Computed values

* bare Ag(111), ordered monolayer of the carboxylic acid C19H38O2 (R-COOH → RCOO* + ½ H2, R = octadecyl), 3.97 molecules per nm², 2 per cell: optB88-vdW on rev-vdW-DF2 geometries (remark: not checked against measurements; noisy by about 0.05 eV) work function of the uncoated surface 4.80 eV
* Mo(NMe2)4 adsorbed on hydroxylated α-Al2O3(0001), with 15.3 bridging OH per nm², molecular adsorbate, areal density 0.73 nm⁻²: r2SCAN+rVV10 deformation energy of the surface 0.02 eV, deformation energy of the adsorbate 0.10 eV, interaction energy of the deformed adsorbate and surface -0.94 eV, nonlocal dispersion term of the adsorption energy -0.56 eV
* NiAl (110) surface, bare before adsorption, with 17.3 × 10¹⁴ F atoms/cm² adsorbed, removal of one surface atom as NiF2(g), lateral cell area of 0.92 nm²: rev-vdW-DF2//r2SCAN+rVV10 (remark: not checked against measurements; a rebuilt layer, which a real surface needn't reach; an upper bound) removal energy (at the easiest site found, with any ligands taken from the surface) 6.06 eV
* GaAs, V_As-C_As complex, most stable configuration of each charge state: HSE06 (remark: the pair may not be bound) change in formation energy at a hydrostatic volume change of -1.5% (charge -2, Fermi level at the valence band top) -347 meV, change in formation energy at -2% biaxial strain in the (001) plane in the most favourable orientation (charge -2, Fermi level at the valence band top) -1114 meV, change in formation energy at -1% strain under uniaxial stress along [110] in the most favourable orientation (charge -2, Fermi level at the valence band top) -348 meV, change in formation energy at +1% strain under uniaxial stress along [110] in the most favourable orientation (charge -2, Fermi level at the valence band top) -5 meV
* the gas-phase ion-pair formation e⁻ + SiF3Br → SiF3⁺ + Br⁻ + e⁻: PBE0-D3(BJ)//ωB97X-D3(BJ) (remark: not checked against measurements) thermochemical threshold energy at 0 K 10.14 eV
* H-transfer step from adsorbed CFCOH to the Rh(211) surface, CFCOH* → CFCO* + H*: rev-vdW-DF2 (remark: this method missed its lab check) activation barrier from the adsorbed reactant 0.85 eV, energy of the transition state relative to the gas-phase reactant -3.86 eV
* O vacancy in amorphous In–Ga–Zn–O with a cation ratio In:Ga:Zn of 3:1:1, 168-atom model no. 3: HSE06 (relaxed in HSE06) + transition-state theory with r2SCAN prefactors (remark: a learned potential made the glass; not checked against measurements; the highest saddle's energy is only estimated) activation energy of the defect's diffusivity (charge +2, 100 to 400 °C) 1.35 eV, log10 of the diffusivity's Arrhenius prefactor in cm²/s (charge +2, 100 to 400 °C) -1.3
* monoclinic P21/c HfO2 doped with 9.38% Si on the cation sites, σ = 0, single SQS configuration, Hf29Si3O64: PBEsol (remark: not checked against measurements) mean optical permittivity 4.83
* clean W(110) surface, reaction RuO4 → RuO3* + O*, in-plane cell area 1.13 nm², pressure of the gas 10 Pa: transition-state theory on rev-vdW-DF2//r2SCAN+rVV10 (remark: this method missed its lab check on sticking probabilities; a higher saddle may lie on the way; a lower, reacted state exists; an upper limit; no saddle was found) log10 of the reaction probability per collision (250 °C) 0.0
* H-transfer step from adsorbed CH2NC(CH3)NC to the Co(0001) surface, CH2NC(CH3)NC* → CHNC(CH3)NC* + H*: harmonic transition-state theory on r2SCAN+rVV10//rev-vdW-DF2 (remark: the same calculation in rev-vdW-DF2 missed its lab check on barriers; its magnetic state may differ from rev-vdW-DF2's) log10 of the forward rate constant in s⁻¹ (200 °C) 8.5, log10 of the forward rate constant in s⁻¹ (300 °C) 9.3, log10 of the forward rate constant in s⁻¹ (400 °C) 9.9, log10 of the backward rate constant in s⁻¹ (300 °C, per site at unit coverages) 8.6
* gas-phase dissociation GeMe2(iPr) → GeMe(iPr) + CH3: r2SCAN-D4//ωB97X-D3(BJ) (remark: not checked against measurements) bond dissociation energy at 0 K 2.10 eV
* the reaction Al(CH3CH(CH2)CH3)2* + ScI3* → Al(CH3CH(CH2)CH3)2I* + ScI2* on Al/Sc-terminated Al3Sc(111): optB88-vdW//rev-vdW-DF2 (remark: the same calculation in rev-vdW-DF2 missed its lab check; close to its periodic image, so may depend on the cell's size) activation barrier from the separately adsorbed reactants 1.40 eV
* gaseous acetylacetone (enol) (Hacac), C atom (bonded to H and 2 C), molecule in isolation: HSE06 ΔSCF on r2SCAN+rVV10 geometries core-level C 1s binding energy (from the vacuum level, calibrated to one measured line) 290.16 eV, core-level C 1s binding-energy shift (relative to C bonded to 4 H in gaseous CH4) -0.68 eV
* the gas-phase reaction MoO2(acac)2 + NH3 → MoO2(NH2)(acac) + Hacac, acac: acetylacetonato: CCSD(T)//ωB97M-V (remark: not checked against measurements; the saddle lies below the separated products; the barrier from the reactants' complex may be much higher) activation enthalpy at 298 K (one step, from separated reactants) 25.9 kJ/mol
* clean Mo(110) surface, surface Mo atom (bonded to 10 Mo, and to 2 C of the adsorbate; level with the adsorbate-free surface's top heavy atom; one of 3 alike) beside intact adsorbed benzaldehyde, areal coverage of 0.89 per square nanometer: RPBE ΔSCF on r2SCAN+rVV10 geometries (remark: its lab check passed, but had no case like this) core-level Mo 3d5/2 binding energy (from the Fermi level, calibrated to one measured line) 227.81 eV, core-level Mo 3d5/2 binding-energy shift (relative to the substrate's own line) -0.09 eV
* short-circuited metal-insulator-metal stack (metal: Rh(111), insulator: wurtzite GaN(0001)), 8 cation planes in the film, lattice mismatch taken up by straining the fcc rhodium, sharp-interface monodomain model: PBEsol with a finer k-mesh on r2SCAN+rVV10 geometries (remark: the same calculation in r2SCAN+rVV10 missed its lab check; includes any change in the interface's bonding) change in the electron barrier on polarization switching (pointing away from the electrode minus toward it) -0.17 eV
* H-transfer step from adsorbed CHICO to the Ru(0001) surface, CHICO* → CICO* + H*: RPBE//rev-vdW-DF2 (remark: not checked against measurements) reaction energy (each species adsorbed separately) 2.74 eV
* an O vacancy holding one H in amorphous Ga-Zn oxide (Ga:Zn = 1:2), mean over sites: HSE06 (relaxed in HSE06) (remark: a learned potential made the glass; not checked against measurements; the RPA puts such levels lower in energy; some of its traps are shallow in r2SCAN, and may ionise in a larger cell) transition level below conduction band (+1/-1) -0.35 eV, transition level below conduction band (+1/-1, after any downhill hop at each charge) -0.42 eV
* Cu in Fm-3m, Zn on Cu's site at the top of the slip by 1/2[1-10] on (110): r2SCAN (remark: not checked against measurements) segregation energy (on the site nearest the fault plane, negative if bound) -0.050 eV
* the reaction AlH2* + CuCl* → AlH2Cl* + Cu* on Al-terminated θ-CuAl2(001): harmonic transition-state theory on RPBE//rev-vdW-DF2 (remark: the surface itself rearranges; the saddle is only one stage's, and another may be higher; DFT didn't follow the whole path) log10 of the backward rate constant in s⁻¹ (300 °C, per site at unit coverages) 11.2
* ZnSe in #216, 30° Shockley partials, b = 1/6⟨112⟩, ξ ∥ ⟨110⟩, (111) glide plane, most favourable core geometry identified, periodic array of dipoles with cores spaced 19 Å: r2SCAN (remark: not checked against measurements) shortest Zn-Se bond (at the Zn core) 2.36 Å, longest Zn-Se bond (at the Zn core) 2.52 Å
* monoclinic (P21/c) ZrO2 with Ce on 6.25% of the cation sites, clamped to the polar phase's (111) plane at -3% biaxial strain, in its own lowest orientation, one quasi-random Zr30Ce2O64 cell: r2SCAN+rVV10 (remark: not checked against measurements) shortest edge of the pseudocubic cell 5.127 Å, middle edge of the pseudocubic cell 5.148 Å, longest edge of the pseudocubic cell 5.267 Å
* layered hexagonal (held flat) GaN with B on 4.17% of the cation sites, clamped to the wurtzite phase's (0001) plane at -2% biaxial strain, one quasi-random Ga46B2N48 cell: r2SCAN+rVV10 effective coordination number of Ga 3.1, mean bond length of Ga 1.835 Å, effective coordination number of B 3.0, mean bond length of B 1.464 Å, effective coordination number of N 2.9, mean bond length of N 1.791 Å
* glassy InGaZnO4, Zn atom (bonded to 4 O; 3.31 Å from the defect) at an O vacancy (charge 0; the missing O was bonded to 2 Ga and 1 Zn; nearest metals In at 2.1 Å, Zn at 2.1 Å, Ga at 2.2 Å, Ga at 2.9 Å and In at 3.2 Å): r2SCAN (remark: such values missed their lab check; a learned potential made the glass) quadrupole coupling C_Q of ⁶⁷Zn 24.0 MHz, field-gradient asymmetry η 0.82